Calculated properties

W2Co3PtNi2 in Pmm2, -1.5% uniaxial strain along [001]
functional: N12
mean atomic volume: 12.0 A^3/atom

monoclinic V2Nb2S5Se3 in Pm, No. 6
functional: rev-vdW-DF2
theoretical density: 4.973 g/cm3
mean distance to the closest neighbouring atom: 2.424 Å
a-axis lattice constant: 5.765 Å
b-axis length: 3.323 Å
unit cell dimension c: 11.94 Å
∠(a, c) of the conventional cell: 90.43 degrees